Relaxed structures from a DFT study of these cases:
- interstitial He in IrO2 (P42/mnm)
- a neutral Ir vacancy in IrO2 (P42/mnm)
- He trapped at a vacancy of Ir in IrO2 (P42/mnm)
- a neutral O vacancy in IrO2 (P42/mnm)
- He trapped at a vacancy of O in IrO2 (P42/mnm)
- He migration by the interstitial mechanism in IrO2 (P42/mnm)

They can include metastable forms, forms that only their symmetry keeps from distorting, and reference structures, such as a clean host or a free molecule. Many lattices were held, and may come from another functional. Learned potentials proposed many of the starting structures, and made any amorphous part.

A supercell (1 He, 48 Ir and 96 O atoms), relaxed in r2SCAN:
145
Lattice="9.0115 9.0115 0 -9.0115 9.0115 0 0 9.0115 9.5318" pbc="T T T"
O -1.398 3.126 0.006
O 3.093 3.134 0
Ir 0.001 4.508 0.006
Ir 4.501 4.504 0.001
O -3.115 5.894 -0.001
O 1.397 5.896 0.003
O -5.896 7.622 -0.001
O 3.113 7.629 0
O 7.614 7.621 0.003
Ir 4.51 9.012 0.001
O -7.614 10.39 0.006
O 5.918 10.381 0
O -3.113 14.899 0
Ir -0.001 18.019 0.006
O 0.85 3.641 1.608
O -0.852 5.409 1.579
O 3.647 5.371 1.59
Ir -2.259 6.768 1.586
Ir 2.26 6.764 1.589
O -3.65 8.148 1.588
O 0.862 8.15 1.588
O 5.364 8.145 1.59
O -5.342 9.88 1.577
O -0.858 9.878 1.588
O 3.65 9.88 1.588
O 8.162 9.876 1.608
Ir -6.747 11.245 1.595
Ir -2.253 11.263 1.587
Ir 2.253 11.265 1.588
Ir 6.747 11.282 1.595
O -3.651 12.647 1.587
O 0.857 12.65 1.588
O 5.342 12.647 1.577
O -0.862 14.378 1.588
O 3.65 14.379 1.588
Ir -2.26 15.763 1.589
Ir 2.259 15.76 1.587
O 0.852 17.119 1.579
Ir -0.021 4.562 3.178
O 1.415 5.902 3.178
O -1.399 7.633 3.178
O 3.12 7.629 3.178
Ir -4.505 9.011 3.178
Ir 0.001 9.014 3.178
Ir 4.51 9.016 3.178
O -3.111 10.398 3.178
O 1.397 10.399 3.178
O 5.894 10.413 3.177
O -5.894 12.115 3.178
O -1.397 12.129 3.178
O 3.111 12.13 3.178
O 7.419 12.338 3.177
Ir -4.51 13.512 3.178
Ir -0.002 13.514 3.178
Ir 4.505 13.517 3.178
O -3.12 14.899 3.178
O 1.399 14.894 3.178
O 5.89 14.918 3.178
O -1.415 16.627 3.178
O 3.121 16.621 3.178
Ir 0.021 17.966 3.178
O 1.592 19.202 3.177
He 0 20.276 3.182
O -8.161 12.652 4.747
O -0.85 18.887 4.748
O -0.852 5.409 4.777
Ir -2.259 6.768 4.769
Ir 2.259 6.764 4.767
O 0.862 8.15 4.767
O -5.342 9.88 4.778
O -0.858 9.878 4.767
O 3.65 9.88 4.768
Ir -2.253 11.263 4.768
Ir 2.253 11.265 4.768
Ir 6.747 11.283 4.76
O -3.651 12.647 4.768
O 0.857 12.65 4.767
O 5.342 12.647 4.778
O -5.364 14.383 4.766
O -0.862 14.378 4.767
O 3.65 14.379 4.767
Ir -2.26 15.763 4.766
Ir 2.259 15.759 4.769
O 0.852 17.119 4.777
O -3.647 17.156 4.765
O 5.361 17.16 4.767
Ir 2.264 20.256 4.76
Ir -0.001 18.019 6.349
O 1.398 19.402 6.349
O -1.398 21.149 6.349
Ir 0.001 22.531 6.349
O -1.399 7.63 6.359
Ir 0.001 9.013 6.357
O -3.106 10.396 6.36
O 1.395 10.397 6.357
O -5.918 12.146 6.355
O -1.396 12.13 6.357
O 3.106 12.131 6.36
Ir -4.51 13.515 6.354
Ir -0.001 13.515 6.358
Ir 4.5 13.517 6.36
O -7.615 14.907 6.352
O -3.113 14.899 6.356
O 1.399 14.898 6.359
O 5.896 14.906 6.356
O -5.899 16.64 6.356
O -1.397 16.632 6.352
O 3.115 16.634 6.356
Ir -4.502 18.024 6.354
Ir 4.511 18.022 6.36
O -3.093 19.393 6.355
O -0.854 9.881 7.949
Ir -2.25 11.264 7.948
Ir 2.25 11.264 7.948
O -3.651 12.648 7.942
O 0.854 12.647 7.95
O -5.365 14.386 7.94
O -0.857 14.383 7.946
O 3.647 14.386 7.947
Ir -6.758 15.772 7.942
Ir -2.253 15.768 7.942
Ir 2.253 15.772 7.945
Ir 6.758 15.768 7.945
O -8.155 17.156 7.946
O -3.647 17.153 7.94
O 0.857 17.156 7.941
O 5.364 17.153 7.947
O -5.361 18.892 7.942
O -0.854 18.892 7.938
O 3.651 18.892 7.945
Ir -2.25 20.276 7.939
Ir 2.25 20.275 7.94
O -3.651 21.659 7.945
O 0.854 21.659 7.938
O -0.857 23.395 7.941
Ir -4.511 13.517 9.527
O -1.399 16.642 9.528
Ir -4.5 18.022 9.527
Ir 0.001 18.024 9.529
O -3.106 19.408 9.527
O 1.395 19.409 9.53
O -1.396 21.142 9.53
O 3.106 21.143 9.527
Ir -0.001 22.526 9.529
O 1.398 23.909 9.528

A supercell (1 He, 47 Ir and 96 O atoms), relaxed in r2SCAN:
144
Lattice="9.0115 9.0115 0 -9.0115 9.0115 0 0 9.0115 9.5318" pbc="T T T"
He 0 0 0
O 1.465 1.465 0
O -1.375 3.089 0
O 3.136 3.137 0
Ir -4.506 4.506 0
Ir -0.001 4.506 0
Ir 4.506 4.506 0
O -3.115 5.896 0
O 1.386 5.902 0
O 5.875 5.875 0
O 7.546 7.546 -0.001
O -5.923 7.638 0
O -1.39 7.622 0
O 3.109 7.626 0
Ir -4.506 9.011 0
Ir 0 9.012 0
Ir 4.506 9.012 0
O -3.109 10.397 0
O 1.39 10.401 0
O 5.922 10.385 0
O -1.387 12.121 0
O 3.115 12.127 0
Ir 0.001 13.518 0
O 1.374 14.934 0
O 0.877 3.656 1.585
O -0.863 5.367 1.588
O 3.644 5.368 1.593
Ir -2.252 6.76 1.589
Ir 2.252 6.76 1.588
O -3.645 8.148 1.588
O 5.355 8.134 1.585
O 0.86 8.151 1.593
O -5.355 9.89 1.585
O -0.86 9.872 1.593
O 3.645 9.876 1.588
Ir 6.785 11.238 1.603
Ir -6.743 11.28 1.559
Ir -2.252 11.264 1.588
Ir 2.251 11.263 1.589
O 5.376 12.647 1.576
O -3.645 12.655 1.593
O 0.863 12.656 1.588
O -0.878 14.367 1.585
O 3.635 14.388 1.577
Ir -2.269 15.754 1.559
Ir 2.226 15.797 1.603
O 8.107 9.916 1.697
O 0.905 17.119 1.697
Ir 0 18.023 3.135
Ir 0.002 4.508 3.177
O 1.392 5.896 3.176
O -1.389 7.623 3.182
O 3.115 7.62 3.175
Ir -4.504 9.014 3.177
Ir 0 9.012 3.192
Ir 4.504 9.01 3.177
O -3.115 10.403 3.175
O 1.389 10.4 3.182
O 5.875 10.423 3.183
O -5.895 12.129 3.189
O -1.392 12.127 3.176
O 3.114 12.127 3.174
O 7.599 12.149 3.183
Ir -4.506 13.517 3.19
Ir -0.002 13.515 3.177
Ir 4.506 13.517 3.165
O -3.117 14.906 3.189
O 1.412 14.886 3.183
O 5.897 14.908 3.173
O -1.4 16.624 3.158
O 3.137 16.611 3.183
O 1.4 19.422 3.158
O 0.865 17.157 4.74
O -0.866 18.889 4.74
O -0.861 5.37 4.766
Ir 2.256 6.755 4.761
O 0.865 8.146 4.791
O -3.642 8.151 4.766
O -0.866 9.878 4.791
O 3.642 9.873 4.766
Ir -6.756 11.267 4.764
Ir -2.257 11.268 4.761
Ir 2.255 11.267 4.767
Ir 6.755 11.268 4.771
O -3.648 12.659 4.773
O 0.86 12.653 4.766
O 5.364 12.658 4.759
O -5.364 14.376 4.773
O -0.861 14.382 4.765
O 3.647 14.376 4.759
Ir -2.256 15.768 4.764
Ir 2.256 15.767 4.771
Ir 6.756 15.768 4.767
O -3.642 17.162 4.765
O 3.642 18.884 4.765
O 0.86 21.664 4.765
O -3.137 10.424 6.348
O -1.413 12.149 6.348
O 3.116 12.129 6.342
Ir 4.505 13.517 6.341
O -7.599 14.886 6.348
O 5.895 14.906 6.342
O -5.875 16.611 6.348
O -1.389 16.634 6.349
Ir 0 18.023 6.339
O 1.389 19.412 6.349
O -1.4 7.613 6.373
Ir -0.001 9.012 6.396
O 1.4 10.411 6.373
O -5.897 12.127 6.358
Ir -4.506 13.518 6.366
Ir 0.002 13.519 6.355
O -3.115 14.908 6.358
O 1.392 14.908 6.356
O 3.115 16.631 6.356
Ir -4.504 18.025 6.355
Ir 4.503 18.021 6.355
O -3.115 19.415 6.356
O -1.392 21.138 6.356
Ir -0.002 22.527 6.355
O -0.905 9.916 7.834
O -8.108 17.118 7.834
Ir -2.227 11.238 7.928
O 0.877 12.667 7.946
O -0.863 14.379 7.943
O 3.644 14.379 7.938
Ir -6.785 15.797 7.928
Ir -2.252 15.771 7.942
Ir 2.252 15.771 7.943
O 5.355 17.145 7.947
O -3.645 17.159 7.943
O 0.86 17.163 7.938
O -5.355 18.901 7.947
O -0.86 18.883 7.938
O 3.645 18.887 7.943
Ir -2.252 20.275 7.943
Ir 2.251 20.275 7.942
O -3.645 21.667 7.938
O 0.863 21.667 7.943
O -0.878 23.379 7.946
Ir 2.268 11.28 7.972
O -3.636 12.647 7.955
O -5.376 14.388 7.955
Ir 6.742 15.754 7.972

A supercell (1 He, 48 Ir and 95 O atoms), relaxed in r2SCAN:
144
Lattice="9.0115 9.0115 0 -9.0115 9.0115 0 0 9.0115 9.5318" pbc="T T T"
He 0.116 2.219 0.001
O -1.551 3.28 0
Ir -0.026 4.555 0
O -3.125 5.903 0
O 1.407 5.902 0
O -5.897 7.615 0
O -1.399 7.628 0
O 3.122 7.626 0
O 7.62 7.621 -0.001
Ir -8.966 9.002 -0.001
Ir -4.503 9 0
Ir 0 9.011 0
Ir 4.511 9.014 0
O -3.113 10.397 0
O 1.395 10.398 0
O 5.895 10.41 0
O -5.891 12.121 0
O -1.392 12.126 0
O 3.108 12.123 0
Ir -4.498 13.522 0
Ir 0.001 13.514 0
Ir 4.5 13.514 0
O -3.108 14.908 0
O 1.395 14.901 -0.001
Ir -6.761 11.242 1.501
O 0.85 3.635 1.552
O -0.858 5.403 1.599
O 3.648 5.372 1.59
Ir -2.261 6.766 1.592
Ir 2.259 6.763 1.589
O -3.649 8.148 1.591
O 0.862 8.149 1.589
O 5.372 8.15 1.591
O -5.383 9.86 1.563
O -0.86 9.874 1.59
O 3.648 9.876 1.591
O 8.168 9.887 1.574
Ir -2.252 11.262 1.589
Ir 2.251 11.26 1.593
Ir 6.75 11.277 1.585
O -3.645 12.65 1.591
O 0.859 12.649 1.591
O 5.344 12.646 1.598
O -0.856 14.379 1.591
O 3.639 14.374 1.59
Ir -2.247 15.77 1.593
Ir 2.253 15.765 1.59
O 0.881 17.159 1.588
O 1.397 19.412 3.137
Ir 0.004 4.505 3.167
O 1.396 5.896 3.173
O -1.398 7.627 3.181
O 3.114 7.627 3.178
Ir -4.512 9.014 3.172
Ir 0 9.012 3.181
Ir 4.508 9.013 3.18
O -3.114 10.4 3.177
O 1.392 10.397 3.187
O 5.913 10.387 3.178
O -5.907 12.14 3.191
O -1.392 12.126 3.179
O 3.105 12.123 3.187
O 7.615 12.134 3.172
Ir -4.511 13.511 3.177
Ir 0.001 13.513 3.182
Ir 4.497 13.513 3.182
O -3.113 14.902 3.176
O 1.393 14.903 3.181
O 5.891 14.906 3.177
O -1.389 16.634 3.179
O 3.113 16.631 3.176
Ir 0.006 18.027 3.167
Ir -6.763 11.261 4.746
O -0.858 5.367 4.76
Ir 2.253 6.76 4.764
O -3.648 8.149 4.761
O 0.862 8.15 4.771
O -5.369 9.876 4.76
O -0.855 9.879 4.773
O 3.643 9.876 4.771
Ir -2.251 11.263 4.768
Ir 2.248 11.261 4.785
Ir 6.76 11.264 4.763
O 0.857 12.646 4.777
O -3.647 12.65 4.764
O 5.364 12.651 4.766
O -5.365 14.384 4.762
O -0.858 14.379 4.771
O 3.646 14.384 4.769
Ir -2.254 15.768 4.766
Ir 2.253 15.771 4.767
Ir 6.757 15.768 4.765
O -3.648 17.16 4.77
O 0.862 17.161 4.76
O -0.855 18.89 4.758
O 0.857 21.658 4.754
O -5.907 12.123 6.344
O 3.104 12.14 6.34
Ir -4.514 13.513 6.349
O -7.618 14.903 6.349
O 1.393 19.408 6.344
Ir 0.001 22.524 6.349
O -1.389 7.622 6.352
Ir 0.006 9.016 6.364
O -3.099 10.387 6.353
O 1.396 10.4 6.394
O -1.396 12.134 6.359
Ir 0.004 13.516 6.364
Ir 4.5 13.511 6.354
O -3.12 14.906 6.354
O 1.396 14.907 6.358
O 5.898 14.902 6.355
O -5.898 16.631 6.355
O -1.398 16.638 6.35
O 3.114 16.638 6.353
Ir -4.512 18.026 6.359
Ir 0 18.023 6.35
Ir 4.508 18.025 6.351
O -3.115 19.412 6.354
O -1.392 21.138 6.352
Ir -2.262 11.277 7.946
O -3.668 12.645 7.933
O -5.373 14.374 7.941
O -0.858 14.414 7.933
O 3.648 14.383 7.941
Ir -6.758 15.764 7.941
Ir -2.261 15.777 7.939
Ir 2.259 15.775 7.943
Ir 6.764 15.77 7.938
O -8.13 17.159 7.942
O -3.649 17.16 7.94
O 0.862 17.16 7.942
O 5.372 17.162 7.941
O -0.86 18.886 7.941
O 3.648 18.887 7.94
Ir -2.252 20.274 7.942
Ir 2.251 20.271 7.938
O -3.645 21.662 7.94
O 0.859 21.66 7.94
O -0.856 23.39 7.939
O -0.844 9.888 7.957
Ir 2.25 11.241 8.03
O 0.85 12.646 7.979
O -5.384 18.872 7.968

A supercell (1 He, 48 Ir and 95 O atoms), relaxed in r2SCAN:
144
Lattice="9.0115 9.0115 0 -9.0115 9.0115 0 0 9.0115 9.5318" pbc="T T T"
O -1.402 3.1 0
Ir -0.066 4.533 0
O -3.13 5.902 0
O 5.913 5.93 0
O 1.177 6.101 0
O -5.883 7.606 0
O -1.404 7.627 0
O 3.105 7.63 0
Ir -4.503 8.998 0
Ir -0.002 9.013 0
Ir 4.505 9.012 0
Ir -8.878 9.142 0.001
O -3.107 10.394 0
O 1.387 10.407 0
O 5.896 10.399 0
O -5.711 11.918 0.001
O -1.377 12.122 0
O 3.113 12.116 0
Ir -4.447 13.504 0
Ir 0.005 13.523 0
Ir 4.501 13.512 0
O 1.391 14.919 0
O -1.345 16.671 0
O 0.85 3.632 1.538
Ir -6.782 11.215 1.486
O -0.904 5.363 1.601
O 3.641 5.361 1.569
Ir -2.265 6.764 1.594
Ir 2.234 6.774 1.582
O -3.64 8.156 1.593
O 0.868 8.177 1.602
O 5.379 8.161 1.588
O -5.405 9.824 1.57
O -0.862 9.868 1.591
O 3.638 9.868 1.592
O 8.197 9.919 1.579
Ir -2.243 11.259 1.59
Ir 2.249 11.262 1.596
Ir 6.759 11.257 1.589
O 5.359 12.644 1.593
O -3.605 12.663 1.596
O 0.866 12.66 1.592
O -0.854 14.387 1.59
O 3.629 14.365 1.593
Ir -2.231 15.793 1.585
Ir 2.254 15.773 1.59
O 0.917 17.214 1.581
O 1.371 19.434 3.142
Ir 0 4.5 3.164
O 1.38 5.902 3.167
O -1.391 7.621 3.182
O 3.134 7.602 3.178
Ir -4.513 9.008 3.175
Ir -0.001 9.017 3.187
Ir 4.504 9.01 3.18
O -3.12 10.403 3.175
O 1.385 10.411 3.193
O 5.896 10.399 3.179
O -5.892 12.111 3.158
O -1.382 12.119 3.181
O 3.112 12.116 3.192
O 7.616 12.124 3.175
Ir -4.511 13.512 3.165
Ir 0.003 13.518 3.183
Ir 4.498 13.51 3.185
O -3.116 14.914 3.169
O 1.382 14.919 3.181
O 5.884 14.912 3.183
O -1.377 16.637 3.176
O 3.123 16.617 3.182
Ir 0.01 18.035 3.166
Ir -6.762 11.264 4.738
O -0.863 5.362 4.758
Ir 2.253 6.755 4.76
O -3.638 8.157 4.765
O 0.868 8.156 4.773
O -0.869 9.87 4.776
O 3.633 9.866 4.773
Ir -2.256 11.264 4.766
Ir 2.249 11.263 4.794
Ir 6.756 11.264 4.766
O -8.143 12.66 4.751
O -3.644 12.656 4.757
O 0.868 12.66 4.781
O 5.367 12.656 4.774
O -5.378 14.368 4.754
O -0.863 14.373 4.773
O 3.633 14.367 4.777
Ir -2.252 15.77 4.762
Ir 2.252 15.767 4.771
Ir 6.759 15.77 4.769
O -3.638 17.168 4.767
O 0.868 17.168 4.759
O -0.869 18.881 4.756
O 3.633 18.878 4.758
O -5.899 12.116 6.34
Ir -4.513 13.51 6.347
O -3.128 14.912 6.349
O -5.888 16.618 6.35
Ir -0.001 18.029 6.345
O 1.385 19.422 6.339
Ir 0.003 22.529 6.348
O -1.376 7.626 6.356
Ir 0.01 9.023 6.365
O -3.116 10.399 6.352
O 1.371 10.423 6.387
O -1.395 12.124 6.356
O 3.118 12.111 6.374
Ir 0 13.511 6.368
Ir 4.501 13.511 6.367
O -7.63 14.919 6.35
O 1.38 14.914 6.365
O 5.895 14.914 6.363
O -1.391 16.632 6.35
O 3.134 16.614 6.354
Ir -4.513 18.02 6.357
Ir 4.504 18.021 6.352
O -3.119 19.414 6.357
O -1.382 21.131 6.351
Ir -2.253 11.257 7.943
O -3.653 12.644 7.939
O -5.382 14.365 7.939
O -0.904 14.374 7.93
Ir -6.758 15.774 7.942
Ir -2.265 15.775 7.938
Ir 2.234 15.786 7.95
Ir 6.78 15.793 7.947
O -3.639 17.167 7.939
O 0.868 17.189 7.93
O 5.38 17.173 7.943
O -0.862 18.88 7.941
O 3.638 18.88 7.939
Ir -2.243 20.271 7.941
Ir 2.249 20.274 7.936
O -3.605 21.674 7.935
O 0.866 21.671 7.94
O -0.854 23.399 7.941
O -0.815 9.919 7.953
Ir 2.23 11.215 8.046
O 0.848 12.643 7.993
O 3.641 14.374 7.962
O -8.094 17.215 7.951
O -5.403 18.836 7.961
He 2.258 13.526 9.522
